formula	symmetry	case	theory	remark	result
wz-AlN with a cation-site La concentration of 33.3%	-	(0001) monodomain film, in-plane biaxial strain -1%, a single quasi-random Al₃₂La₁₆N₄₈ configuration	r2SCAN+rVV10	not checked against measurements	piezoelectric constant e33 0.99 C/m2; piezoelectric constant e31 -0.83 C/m2; piezoelectric constant e15 -0.86 C/m2; effective piezoelectric stress coefficient e31,f of a clamped film -1.25 C/m2
gaseous VOF	-	name: fluorooxovanadium	ωB97M-V//ωB97X-D3(BJ)	-	V 3d component of the MO emptied upon vertical ionization 94 %; root-mean-square radius of the orbital emptied on vertical ionisation 0.9 angstrom
N₂H₄ on the bare p(2×2)-reconstructed Si(100) surface with buckled dimers	-	coverage 0.85 per nm², reacted: split into 2 × NH2 (on Si), 1 N-N bond opened	r2SCAN+rVV10	this method missed its lab check; other products may be lower	ΔE_ads, reactive, from the gas phase (exothermic < 0) -4.66 eV
the aqueous cleavage of the Si-O bond of SiH(OSiH3)2-OSiH3 (a cluster model of hydrogen silsesquioxane) by F⁻	-	3 further explicit waters, etchant at 1 mol/L, associative path	r2SCAN-D4/SMD//B3LYP-D4	this method missed its lab check; the change with temperature is unreliable	log10 of the per-bond transition state theory rate in s⁻¹ at 80 °C in 1 M etchant 2.0
hydroxylated α-Al₂O₃(0001) slab carrying 15.3 bridging OH groups per square nanometer of surface	-	surface O atom (bonded to H and 2 Al, and to Zr of the adsorbate; donating 2 H bonds to O; level with the adsorbate-free surface's top heavy atom; one of 3 alike) beside intact adsorbed ZrBr4, adsorbed at an areal density of 0.73/nm²	r2SCAN ΔSCF on r2SCAN+rVV10 geometries	its lab check passed, but had no case like this	BE(O 1s) relative to E_vac of the surface prior to adsorption (single-line experimental calibration) 536.07 eV; ΔBE(O 1s) vs. the substrate peak 1.83 eV; initial-state contribution to the O 1s core-level shift relative to the substrate peak 1.57 eV; final-state component of the O 1s CLS (referenced to the substrate line) 0.26 eV
Pd_1 on W(211)	-	-	PBEsol	the same calculation in r2SCAN+rVV10 missed its lab check on barriers; the search for paths was incomplete	surface migration energy by the hopping mechanism, easiest direction 0.341 eV; hopping diffusion barrier along the second easiest direction 1.135 eV
gaseous IrO2Br	-	name: bromodioxoiridium	B2GP-PLYP-D3(BJ)//ωB97X-D3(BJ)	not checked against measurements	vertical ionization potential 10.08 eV; AIE 10.06 eV; EA_vert 1.78 eV; EA_adiab 2.34 eV; anion vertical electron detachment energy (VEDE) 3.31 eV
gas-phase dissociative electron attachment e⁻ + THF → C4H7O⁻ (SMILES [CH]1CCCO1) + H	-	parent molecule: tetrahydrofuran	ωB97M-V//ωB97X-D3(BJ)	not checked against measurements	thermochemical threshold at 0 K 4.09 eV
amorphous indium gallium zinc oxide with an atomic ratio of In:Ga:Zn = 2:1:1	-	O atom (bonded to 2 In, 1 Ga and 1 Zn; 3.38 Å from the defect) at an O vacancy (charge +2; the missing O was bonded to 2 In, 1 Ga and 1 Zn; nearest metals Zn at 2.2 Å, Ga at 2.4 Å, In at 2.4 Å, In at 2.6 Å and Zn at 3.5 Å)	r2SCAN	such values missed their lab check; a learned potential made the glass	¹⁷O quadrupolar coupling constant C_Q -2.36 MHz; asymmetry parameter of the nuclear quadrupole interaction 0.52
Al self-interstitial diffusion along a grain boundary in CsCl-type NiAl (Σ3 symmetric tilt, plane (112), axis [11̄0])	-	-	r2SCAN	not checked against measurements; a path might leave an antisite behind	migration energy along [111̄] 1.01 eV
rhombohedral ZnInGaO₄ (IGZO)	R3m	Feᵢ, ordered approximant, q = +3 defect with 5 unpaired e⁻	PBEsol (partly with r2SCAN force constants) + T-matrix	not checked against measurements; the defect's scattering is probably a little low; a weak resonance can come from the cell's size; leaves out scattering by the defect's spin or reorientation; the real, disordered material conducts heat much less well	frequency of resonant phonon scattering 1.5 THz
cubic Al (aluminium)	Fm3̄m	Pb_Al at the ISF on the (111) plane	RPBE on rescaled r2SCAN geometries (VASP)	not checked against measurements	segregation energy at the site closest to the fault plane (negative = bound) -0.135 eV
Cu (110), bare	-	reaction BuSH → SH* + C4H9* (BuSH = butanethiol), 1.08 nm² periodic slab model	optB88-vdW//r2SCAN+rVV10	r2SCAN+rVV10 missed its lab check on barriers	barrier height measured from the adsorbed state 1.03 eV; ETS − E(separated reactants) -0.07 eV
reactant complex of the gas-phase protolysis WH2Cp2 + HCl → WH2CpCl + CpH	-	in the singlet electronic state	ωB97X-D3(BJ)	-	entropy minus the summed entropies of the isolated reactants, all at 1 bar and 298 K -126.4 J/(mol K); Hirshfeld charge of the first reactant fragment 0.10 e
glassy Ga₂O₃	-	hydroxyl's O at interstitial H (charge +1)	HSE06 ΔSCF on r2SCAN geometries	a learned potential made the glass; some sites include a lasting rearrangement of the glass	1σ spread of the O 1s core-level binding-energy shift over 16 sites 0.37 eV
electron-impact dissociative attachment of CHFCl gas forming CHF and Cl⁻	-	-	B2GP-PLYP-D3(BJ)//ωB97X-D3(BJ)	not checked against measurements	thermochemical threshold at 0 K -0.02 eV
hcp Ru(0001) / 4 atomic planes of bcc Ta(110) / fcc Rh(111) junction	-	layers given from bottom to top, coincidence supercell of 11:9:11 surface cells, strain ≤ 0.3%, close-packed directions rotated by 5° then 5° from one crystal to the next	r2SCAN	an idealized interface	lower ruthenium net Bader charge per unit area -5.3 e/nm²; Bader charge per area on the Ta (positive = electron loss) 11.6 e/nm²; areal Bader charge density of the top Rh -6.4 e/nm²
F on O's site in a stack of orthorhombic Hf0.5Zr0.5O2 between W(001) electrodes with 6.0 more O per nm²	-	interface 1, 2.4 Å from the electrode's outermost plane, site bonded to 1 W and 2 Zr, 7.5×10¹³ /cm²	LAK	one site in one model	Bader electron transfer from the defect to the electrode 0.50; Bader partial charge of F -0.81 e
Ru (0001), bare	-	reaction [C5H6O2]H* + Ru(EtCp)(dmpd) → [C5H6O2]Ru(EtCp)* + Hdmpd (Ru(EtCp)(dmpd) = (2,4-dimethylpentadienyl)(ethylcyclopentadienyl)ruthenium) at a full inhibitor layer of acetylacetone (enol) (bound by Hacac → C5H7O2* + ½ H2; 2.5 per nm²), 1.57 nm² periodic slab model	r2SCAN+rVV10	not checked against measurements; the top may be a constrained point on the way into the layer	ETS − E(separated reactants) 1.22 eV
cubic ZnSe (zinc monoselenide)	F4̄3m	antiphase domain boundary on (110), after a lateral shift from the ideal structure, 2% in-plane biaxial compressive strain, fault spacing 30 Å	TASK on r2SCAN geometries	not checked against measurements	computed reference band gap, defect-free bulk 2.926 eV
polar orthorhombic (Pca21) Hf0.5Zr0.5O2 with Gd on 6.25% of the cation sites and compensating vacancies on 1.56% of the O sites	-	clamped to the polar phase's (001) plane at +3% biaxial strain, in its own lowest orientation, one quasi-random Hf15Zr15Gd2O63 cell	r2SCAN+rVV10	not checked against measurements	minimum pseudocubic lattice parameter 4.970 angstrom; second-longest pseudocubic lattice parameter 5.210 angstrom; pseudocubic long-axis length 5.427 angstrom
gaseous SiF4(thf)⁻	-	doublet, in loosely held pieces, anion of: tetrafluoro(tetrahydrofuran)silicon	ωB97X-D3(BJ)	the ion is at best metastable	Hirshfeld partial charge on silicon 0.23 e; minimum Hirshfeld atomic charge q(F) -0.31 e; max. Hirshfeld charge on one F atom -0.26 e; Hirshfeld Nα − Nβ for the Si atom 0.71; lowest Hirshfeld spin population among the fluorine atoms 0.03; max. Hirshfeld spin on any one F atom 0.11
sinoite (disilicon dinitride oxide)	-	O_N-Hᵢ pair, charge -1, spin 1/2, about C1 symmetry, nucleus: O with 2 Si at 1.66 to 1.76 Å, 1.76 Å from the atom with the most spin	HSE06	this charge is never the stable one	isotropic ¹⁷O HFCC -91.0 MHz; ¹⁷O anisotropic hfi parameter (A∥ − a)/2 -33.2 MHz; eQV_zz/h at the ¹⁷O nucleus 3.51 MHz; nuclear quadrupole coupling asymmetry η 0.66; integrated spin magnetization in the atom's Voronoi volume 0.191 electrons; local s-channel spin population (PAW-sphere projection) 0.011 electrons
the gas-phase reaction Al(C2H5)2(MeCp) → Al(MeCp) + CH3CH2CH2CH3	-	-	optB88-vdW//PBE0-D3(BJ)	not checked against measurements	molar enthalpy of reaction at 298 K 13.5 kJ/mol
dissociation of adsorbed SiHF₂ into SiHF* and F* on Si-terminated t-MoSi₂(112) (tetragonal)	-	-	RPBE//rev-vdW-DF2	the saddle is mainly another motion than the bond's breaking	Ea from the adsorbed reactant 0.67 eV
gaseous Me2S	-	name: dimethyl sulfide	ωB97M-V without VV10//ωB97X-D3(BJ)	-	dipole moment 1.55 D
gas-phase dissociative electron attachment e⁻ + AuMe3(PMe3) → AuMe3⁻ + PMe3	-	-	r2SCAN-D4//ωB97X-D3(BJ)	not checked against measurements	thermochemical threshold at 0 K 0.65 eV
the gas-phase reaction In(OEt) → In(OH) + C2H4	-	-	transition-state theory on ωB97M(2)//PBE0-D3(BJ)	not checked against measurements	common logarithm of the unimolecular rate coefficient in the high-pressure limit (s⁻¹), 200 °C -15.2; common logarithm of the unimolecular rate coefficient in the high-pressure limit (s⁻¹), 300 °C -10.2; common logarithm of the unimolecular rate coefficient in the high-pressure limit (s⁻¹), 400 °C -6.6
rupture of the Si–N linkage of Si(OH)₃–N(SiH₃)₂ (a molecular model of silicon nitride) on reaction with the F⁻ ion in water	-	associative pathway, 3 additional explicit waters, etchant concentration 1 mol/L	DLPNO-CCSD(T)/CBS//B3LYP-D4 plus ωB97M-V/SMD solvation	this method missed its lab check; in ωB97M-V/SMD it lies below a neighboring minimum, so is no barrier from that side	ΔG(isolated reactants → TS3) at 25 °C with Si-N bond breaking and H transfer in TS3 81.5 kJ/mol
one Fe atom on unsupported 1T-PtSe₂ monolayer with one missing Pt atom	-	-	RPBE on r2SCAN+rVV10 geometries	the same calculation in r2SCAN+rVV10 missed its lab check; may not be converged; the atom pulls one of the sheet's from its place	energy of the transition state for crossing the sheet, with the free atom as zero -2.60 eV; energy at the top of the pass-through path measured from the adatom state on the pristine monolayer -0.96 eV
elementary step CNC* + * → CN* + C* on Co(0001)	-	-	rev-vdW-DF2	-	TS N···C distance (bond cleavage) 1.82 angstrom; modulus of the imaginary harmonic frequency of the transition structure on a rigid slab 367 cm⁻¹; net adsorbate charge at the transition state from Bader analysis -1.10 e; zero-point energy correction to the forward activation energy -0.04 eV
amorphous indium gallium zinc oxide with an atomic ratio of In:Ga:Zn = 1:4:1	-	Ga atom (bonded to 5 O at 1.85 to 2.04 Å), defect-free, melt-quenched sample 2	HSE06 on r2SCAN geometries	such values missed their lab check; a learned potential made the glass	gallium-71 quadrupolar coupling C_Q -9.2 MHz